{"compound": "AsLa4STe2", "space_group": "P2/m, No. 10", "method": "r2SCAN+rVV10", "field gradient Vzz (As) [×10²¹ V/m²]": 0.66, "field gradient's asymmetry (As)": 0.96, "quadrupole coupling size (As) [MHz]": 4.97, "highest NQR line (As) [MHz]": 2.84, "field gradient Vzz (S) [×10²¹ V/m²]": -0.34, "field gradient's asymmetry (S)": 0.15}
{"compound": "Co2Ga2Zn", "space_group": "P4/mbm, No. 127", "method": "r2SCAN", "field gradient Vzz (Co) [×10²¹ V/m²]": 3.52, "field gradient's asymmetry (Co)": 0.57, "quadrupole coupling size (Co) [MHz]": 35.7, "highest NQR line (Co) [MHz]": 7.39, "field gradient Vzz (Zn) [×10²¹ V/m²]": 9.34, "field gradient's asymmetry (Zn)": 0.00}
{"compound": "SSn3Te2", "space_group": "C2/c, No. 15", "method": "r2SCAN+rVV10", "field gradient Vzz (S) [×10²¹ V/m²]": 3.09, "field gradient's asymmetry (S)": 0.15, "quadrupole coupling size (S) [MHz]": 5.18, "highest NQR line (S) [MHz]": 2.60}
{"compound": "Ag2Au8Zn3", "space_group": "Cmmm, No. 65", "method": "r2SCAN", "field gradient Vzz (Ag) [×10²¹ V/m²]": -6.17, "field gradient's asymmetry (Ag)": 0.58}
{"compound": "KLiSe3Th", "space_group": "Cmcm, No. 63", "method": "r2SCAN+rVV10", "field gradient Vzz (K) [×10²¹ V/m²]": 0.187, "field gradient's asymmetry (K)": 0.53, "quadrupole coupling size (K) [MHz]": 0.272, "highest NQR line (K) [MHz]": 0.142, "field gradient Vzz (Li) [×10²¹ V/m²]": -0.045, "field gradient's asymmetry (Li)": 0.56}
{"compound": "La6Pt3Te", "space_group": "P2_1/m, No. 11", "method": "r2SCAN", "field gradient Vzz (Te) [×10²¹ V/m²]": 4.17, "field gradient's asymmetry (Te)": 0.21}
{"compound": "BiSeTe", "space_group": "C2/m, No. 12", "method": "r2SCAN+rVV10", "field gradient Vzz (Se) [×10²¹ V/m²]": 20.1, "field gradient's asymmetry (Se)": 0.12}
{"compound": "AsCV3", "space_group": "Cmcm, No. 63", "method": "r2SCAN", "field gradient Vzz (C) [×10²¹ V/m²]": -0.72, "field gradient's asymmetry (C)": 0.14, "field gradient Vzz (As) [×10²¹ V/m²]": 2.06, "field gradient's asymmetry (As)": 0.28, "quadrupole coupling size (As) [MHz]": 15.5, "highest NQR line (As) [MHz]": 7.86}
{"compound": "SrCaFe(PO4)2", "space_group": "P-1", "method": "r2SCAN+U", "field gradient Vzz (Sr) [×10²¹ V/m²]": -6.38, "field gradient's asymmetry (Sr)": 0.84, "quadrupole coupling size (Sr) [MHz]": 47.1, "highest NQR line (Sr) [MHz]": 7.38, "field gradient Vzz (Ca) [×10²¹ V/m²]": -2.39, "field gradient's asymmetry (Ca)": 0.76}
{"compound": "CuGe2La2Pd", "space_group": "P-6m2, No. 187", "method": "r2SCAN", "field gradient Vzz (La) [×10²¹ V/m²]": -4.09, "field gradient's asymmetry (La)": 0.00, "quadrupole coupling size (La) [MHz]": 20.4, "highest NQR line (La) [MHz]": 4.37, "field gradient Vzz (Pd) [×10²¹ V/m²]": 11.9, "field gradient's asymmetry (Pd)": 0.00}
{"compound": "As2BaCaPt2", "space_group": "P-3m1, No. 164", "method": "r2SCAN", "field gradient Vzz (Ba) [×10²¹ V/m²]": -9.06, "field gradient's asymmetry (Ba)": 0.00, "quadrupole coupling size (Ba) [MHz]": 51.7, "highest NQR line (Ba) [MHz]": 25.8, "field gradient Vzz (Ca) [×10²¹ V/m²]": -0.59, "field gradient's asymmetry (Ca)": 0.00}
{"compound": "Hf2AuZn2", "space_group": "P4/mbm", "method": "r2SCAN", "field gradient Vzz (Hf) [×10²¹ V/m²]": -21.5, "field gradient's asymmetry (Hf)": 0.18, "quadrupole coupling size (Hf) [MHz]": 1748, "highest NQR line (Hf) [MHz]": 373, "field gradient Vzz (Zn) [×10²¹ V/m²]": -2.26, "field gradient's asymmetry (Zn)": 0.60}
{"compound": "FeKS2", "space_group": "C2/c, No. 15", "method": "r2SCAN", "field gradient Vzz (S) [×10²¹ V/m²]": -5.02, "field gradient's asymmetry (S)": 0.24, "quadrupole coupling size (S) [MHz]": 8.42, "highest NQR line (S) [MHz]": 4.25}
{"compound": "Mg2MoO6W", "space_group": "P2_1/c, No. 14", "method": "r2SCAN+U", "field gradient Vzz (Mg) [×10²¹ V/m²]": -2.07, "field gradient's asymmetry (Mg)": 0.15, "quadrupole coupling size (Mg) [MHz]": 9.98, "highest NQR line (Mg) [MHz]": 2.98, "field gradient Vzz (W) [×10²¹ V/m²]": 18.8, "field gradient's asymmetry (W)": 0.29}
{"compound": "Mg3PN", "space_group": "P21/m", "method": "r2SCAN", "field gradient Vzz (P) [×10²¹ V/m²]": 0.90, "field gradient's asymmetry (P)": 0.34, "field gradient Vzz (N) [×10²¹ V/m²]": 0.80, "field gradient's asymmetry (N)": 0.63, "quadrupole coupling size (N) [MHz]": 0.397, "highest NQR line (N) [MHz]": 0.359}
{"compound": "AgBr4K", "space_group": "C2/c, No. 15", "method": "r2SCAN+rVV10", "field gradient Vzz (K) [×10²¹ V/m²]": 0.80, "field gradient's asymmetry (K)": 0.09, "quadrupole coupling size (K) [MHz]": 1.16, "highest NQR line (K) [MHz]": 0.581, "field gradient Vzz (Ag) [×10²¹ V/m²]": 2.81, "field gradient's asymmetry (Ag)": 0.83}
{"compound": "AlHf3Mn8", "space_group": "Cm, No. 8", "method": "r2SCAN", "field gradient Vzz (Al) [×10²¹ V/m²]": -0.68, "field gradient's asymmetry (Al)": 0.85, "quadrupole coupling size (Al) [MHz]": 2.42, "highest NQR line (Al) [MHz]": 0.656}
{"compound": "monoclinic FOSc", "method": "r2SCAN", "field gradient Vzz (Sc) [×10²¹ V/m²]": 2.06, "field gradient's asymmetry (Sc)": 0.97, "quadrupole coupling size (Sc) [MHz]": 11.0, "highest NQR line (Sc) [MHz]": 2.11, "field gradient Vzz (O) [×10²¹ V/m²]": 0.76, "field gradient's asymmetry (O)": 0.41}
{"compound": "δ-Ti3Hg", "space_group": "Pm-3m", "method": "r2SCAN", "field gradient Vzz (Ti) [×10²¹ V/m²]": -0.39, "field gradient's asymmetry (Ti)": 0.00, "quadrupole coupling size (Ti) [MHz]": 2.35, "highest NQR line (Ti) [MHz]": 0.504, "field gradient Vzz (Hg) [×10²¹ V/m²]": 0.00}
{"compound": "CmTeF", "space_group": "P4/nmm, No. 129", "method": "r2SCAN", "field gradient Vzz (Te) [×10²¹ V/m²]": -3.60, "field gradient's asymmetry (Te)": 0.05, "field gradient Vzz (F) [×10²¹ V/m²]": -0.50, "field gradient's asymmetry (F)": 0.00}
{"compound": "FeLa5Zn2", "space_group": "Pbam, No. 55", "method": "r2SCAN", "field gradient Vzz (Fe) [×10²¹ V/m²]": 4.22, "field gradient's asymmetry (Fe)": 0.42, "field gradient Vzz (Zn) [×10²¹ V/m²]": -2.31, "field gradient's asymmetry (Zn)": 0.69, "quadrupole coupling size (Zn) [MHz]": 6.80, "highest NQR line (Zn) [MHz]": 1.89}
{"compound": "HoPS4", "space_group": "I4_1/acd, No. 142", "method": "r2SCAN", "field gradient Vzz (P) [×10²¹ V/m²]": 0.48, "field gradient's asymmetry (P)": 0.62}
{"compound": "F8FrRe", "space_group": "P4/nmm, No. 129", "method": "r2SCAN", "field gradient Vzz (Fr) [×10²¹ V/m²]": 17.2, "field gradient's asymmetry (Fr)": 0.00, "field gradient Vzz (Re) [×10²¹ V/m²]": 24.0, "field gradient's asymmetry (Re)": 0.00, "quadrupole coupling size (Re) [MHz]": 1125, "highest NQR line (Re) [MHz]": 338}
{"compound": "GaGeScY", "space_group": "Amm2, No. 38", "method": "r2SCAN", "field gradient Vzz (Y) [×10²¹ V/m²]": -2.86, "field gradient's asymmetry (Y)": 0.57, "field gradient Vzz (Sc) [×10²¹ V/m²]": -1.06, "field gradient's asymmetry (Sc)": 0.14, "quadrupole coupling size (Sc) [MHz]": 5.63, "highest NQR line (Sc) [MHz]": 1.21}